beta-silicon nitride (space group #176), Cd(Si) defect, charge -1, spin 1/2, about Cs symmetry, nucleus: Si with 4 N at 1.72 to 1.73 Å, 1.73 Å from the atom with the most spin, the higher in isotropic coupling's size of 2 such by r2SCAN on HSE06 geometries -> site spin magnetisation (Voronoi-cell integration) -0.002 electrons
gallium(III) phosphide, Zr(Ga) defect, charge -1, spin 1, about Td symmetry, nucleus: Ga with 4 P at 2.35 to 2.36 Å, 7.72 Å from the atom with the most spin, mean of 12 alike by r2SCAN on HSE06 geometries -> site spin magnetisation (Voronoi-cell integration) 0.003 electrons
zinc(II) oxide, Na(Zn)-Cu(Zn), charge 0, spin 1, about Cs symmetry, nucleus: Cu with 4 O at 1.84 to 1.93 Å, part of the defect and with the most spin by PBEsol on HSE06 geometries -> site spin magnetisation (Voronoi-cell integration) 0.790 electrons
HZO (space group #7), F(O)-F(O), polar orthorhombic phase, Hf and Zr in alternate (001) planes, charge +1, spin 1/2, on the O site with 1 Hf and 2 Zr at a mean 2.11 Å and the O site with 2 Hf and 1 Zr at a mean 2.11 Å, about C1 symmetry, nucleus: Hf with 7 O at 2.06 to 2.32 Å, 3.27 Å from the atom with the most spin by PBEsol on HSE06 geometries (remark: this charge is never the stable one) -> site spin magnetisation (Voronoi-cell integration) 0.068 electrons
anatase titania (space group #141), Y(Ti)-F(O), charge +1, spin 1/2, about C2v symmetry, nucleus: O with 3 Ti at 1.92 to 1.99 Å, 2.69 Å from the atom with the most spin, mean of 4 alike by r2SCAN on HSE06 geometries (remark: a lower, rearranged state exists) -> site spin magnetisation (Voronoi-cell integration) 0.046 electrons
baddeleyite-type hafnia, v(O)-Sr(Hf), charge +1, spin 1/2, on the O site with 3 Hf at a mean 2.08 Å, about C1 symmetry, nucleus: Hf with 7 O at 2.04 to 2.26 Å, 2.21 Å from the atom with the most spin by r2SCAN on HSE06 geometries (remark: this charge is never the stable one) -> site spin magnetisation (Voronoi-cell integration) -0.009 electrons
aluminum nitride, Hf(Al)-Hf(Al), charge 0, spin 1, about Cs symmetry, nucleus: Hf with 5 N at 2.05 to 2.90 Å, part of the defect and with the most spin, mean of 2 alike by DD-PBE0 on HSE06 geometries (remark: the ground state is unsure) -> site spin magnetisation (Voronoi-cell integration) 0.549 electrons
silicon, Pt(Si)-In(Si), charge 0, spin 1/2, about Cs symmetry, nucleus: In with 3 Si at 2.54 to 2.55 Å and 1 Pt at 2.63 Å, part of the defect, 3.95 Å from the atom with the most spin by r2SCAN on HSE06 geometries -> site spin magnetisation (Voronoi-cell integration) 0.011 electrons
beta-gallium(III) oxide, Hf(Ga)-Fe(Ga), charge +1, spin 5/2, on the Ga site with 6 O at a mean 2.00 Å and the Ga site with 6 O at a mean 2.00 Å, about C1 symmetry, nucleus: Fe with 6 O at 1.92 to 2.18 Å, part of the defect and with the most spin by HSE06 -> site spin magnetisation (Voronoi-cell integration) 4.305 electrons, spin-up minus spin-down s occupation in the atom's PAW sphere 0.012 electrons, site-projected net spin of p character (PAW sphere) 0.021 electrons, Nd↑ − Nd↓ in the atom's PAW sphere 4.234 electrons
indium(III) phosphide, v(In)-O(P), charge -1, spin 1/2, about Cs symmetry, nucleus: P with 3 In at 2.55 Å, with the most spin by DD-PBE0 on HSE06 geometries -> site spin magnetisation (Voronoi-cell integration) 0.686 electrons
diamond-cubic Ge (space group Fd-3m), Bi on Ge's site next to a vacancy of Ge, at the measured lattice, charge 0, spin 1/2, about Cs symmetry, nucleus: Ge with 4 Ge at 2.45 to 2.48 Å, 2.48 Å from the atom with the most spin, mean of 2 alike by r2SCAN on HSE06 geometries (remark: probably depends on the cell's size; sensitive to the k-mesh) -> site spin magnetisation (Voronoi-cell integration) 0.041 electrons
zircon-type hafnium orthosilicate, Y(Hf)-N(O), charge 0, spin 1, about Cs symmetry, nucleus: Si with 3 O at 1.58 to 1.60 Å and 1 N at 1.77 Å, 1.77 Å from the atom with the most spin by HSE06 -> site spin magnetisation (Voronoi-cell integration) 0.001 electrons, spin-up minus spin-down s occupation in the atom's PAW sphere -0.006 electrons, site-projected net spin of p character (PAW sphere) -0.015 electrons, Nd↑ − Nd↓ in the atom's PAW sphere 0.004 electrons